When bismuth incorporated on the cadmium sublattice (Bi_Cd) in CdAs2 in I4122, #98 (sublattice concentration 1/8) is calculated with r2SCAN+rVV10 (remark: doubtful: the moment doesn't fit the electron count, so bands are partly filled on this k-mesh), the net spin moment of the cell is 0.645 μB and the largest spin moment on one atom is 0.179 μB. When Y substituting for Ca in RbCaH3 in Pm-3m (7.14% Y) is calculated with HLE17 (remark: doubtful), the net spin moment of the cell is 1 μB. When a neutral nitrogen vacancy (V_N) (site 7 of 7) in Ga4Al4N7P in Cm, #8 (supercell of 32 atoms) is calculated with rMS-RPBEl, the net spin moment of the cell is 0.936 μB and the largest spin moment on one atom is 0.092 μB. When zirconium incorporated on the vanadium sublattice (Zr_V) in shcherbinaite (V2O5) (sublattice concentration 1/8) is calculated with DFT (PBEsol), the net spin moment of the cell is 1 μB and the largest spin moment on one atom is 0.434 μB. We ran DFT (PBEsol) on silicon incorporated on the nitrogen sublattice (Si_N) (site 2 of 2) in Mg3HfTi2N6 in C2/m, #12 (sublattice concentration 1/18) (remark: doubtful) and found that its net spin moment of the cell is 0.117 μB and its largest spin moment on one atom is 0.032 μB. When magnesium incorporated on the bismuth sublattice (Mg_Bi) in Ca2Bi2Se5 in P-3m1, #164 (sublattice concentration 1/8) is calculated with rVV10 (remark: doubtful), the net spin moment of the cell is 0.395 μB and the largest spin moment on one atom is 0.049 μB. When cadmium incorporated on the indium sublattice (Cd_In) in RaIn2P2 in P63/mmc, #194 (sublattice concentration 1/12) is calculated with hybrid DFT (HSE06) (remark: doubtful), the net spin moment of the cell is 0.500 μB and the largest spin moment on one atom is 0.080 μB. When a neutral oxygen vacancy (Vac_O) (5-fold site) in Li2BaMnV2O8 in P-3, #147 (supercell of 42 atoms) is calculated with DFT (r2SCAN) (remark: doubtful: the run may have ended in a false, metastable or unconverged electronic or spin state), the net spin moment of the cell is 17 μB and the largest spin moment on one atom is 4.212 μB. When N substituting for O (next to 1 Mo) in NaH3Co2Mo2O10 in C2/m (1 in 20) is calculated with DFT (r2SCAN), the net spin moment of the cell is 13 μB and the largest spin moment on one atom is 2.743 μB. We ran EV93 on a neutral germanium vacancy (V_Ge) (site 2 of 2) in Ge4HfSnO8 in P2/m, #10 (supercell of 42 atoms) and found that its net spin moment of the cell is 2.001 μB. We ran WC on As substituting for S (site 2 of 5) in KB3S5 in P1 (1 in 20) and found that its net spin moment of the cell is 1 μB and its largest spin moment on one atom is 0.601 μB. We ran DFT (PBEsol) on a neutral Zn vacancy (site 3 of 3) in ScZn3InO6 in R3m (33-atom cell) and found that its net spin moment of the cell is 1.998 μB and its largest spin moment on one atom is 0.194 μB. We ran r2SCAN+rVV10 on indium incorporated on the magnesium sublattice (In_Mg) in MgVO3 in Cmcm, #63 (sublattice concentration 1/6) and found that its net spin moment of the cell is 7 μB and its largest spin moment on one atom is 0.934 μB. When copper incorporated on the germanium sublattice (Cu_Ge) in γ-Mg2GeO4 (sublattice concentration 1/8) is calculated with DFT (r2SCAN), the net spin moment of the cell is 3 μB and the largest spin moment on one atom is 1.104 μB. We ran DFT (PBEsol) on silver incorporated on the manganese sublattice (Ag_Mn) in MnBi2S4 in I41/amd, #141 (sublattice concentration 1/4) and found that its net spin moment of the cell is 4 μB and its largest spin moment on one atom is 3.984 μB. When indium incorporated on the lead sublattice (In_Pb) (site 1 of 2) in Pb3SnO6 in R-3, #148 (8.33% In-doped) is calculated with DFT (PBEsol) (remark: doubtful: the moment doesn't fit the electron count, so bands are partly filled on this k-mesh), the net spin moment of the cell is 0.724 μB and the largest spin moment on one atom is 0.026 μB. We ran GAM on hafnium incorporated on the indium sublattice (Hf_In) (site 1 of 3) in In3GaAl3P7 in Imm2, #44 (sublattice concentration 1/6) (remark: doubtful) and found that its net spin moment of the cell is 0.190 μB and its largest spin moment on one atom is 0.093 μB. We ran MS-PBEl on lithium incorporated on the silicon sublattice (Li_Si) (site 2 of 2) in kyanite (Al2SiO5) (sublattice concentration 1/8) and found that its net spin moment of the cell is 3 μB and its largest spin moment on one atom is 0.677 μB. We ran DFT (PBEsol) on magnesium incorporated on the silver sublattice (Mg_Ag) in Na2AgSbCl6 in R3, #146 (sublattice concentration 1/4) (remark: doubtful) and found that its net spin moment of the cell is 0.091 μB and its largest spin moment on one atom is 0.010 μB. We ran MVS on a neutral chlorine-on-nitrogen antisite (Cl_N) in VNCl4 in P-1, #2 (supercell of 36 atoms) and found that its net spin moment of the cell is 1.954 μB and its largest spin moment on one atom is 1.750 μB. When a neutral niobium vacancy (V_Nb) in NbS2F2 in P-1, #2 (supercell of 30 atoms) is calculated with DFT (PBEsol), the net spin moment of the cell is 1 μB and the largest spin moment on one atom is 0.469 μB. When a neutral aluminum vacancy (V_Al) in a sheet of AlOCl (supercell of 24 atoms) is calculated with DFT (PBEsol) (remark: doubtful), the net spin moment of the cell is 3 μB. We ran DFT (PBEsol) on zirconium incorporated on the lanthanum sublattice (Zr_La) in LiLa2FeO6 in R-3, #148 (sublattice concentration 1/8) (remark: not the ground state) and found that its net spin moment of the cell is 11 μB and its largest spin moment on one atom is 2.081 μB. We ran PBEsol+SOC on gadolinium incorporated on the titanium sublattice (Gd_Ti) in tetragonal SrTiO3 (sublattice concentration 1/8) and found that its net spin moment of the cell is 5.967 μB, its largest spin moment on one atom is 6.502 μB and its largest orbital moment on one atom, in size is 0.089 μB.